Computed values

Sc₄La₃BiO₁₂ in No. 1 | MACE-MPA-0 (machine-learned potential) | transverse speed of sound in a polycrystal 3.361 km/s | elastic Debye temperature 463.8 K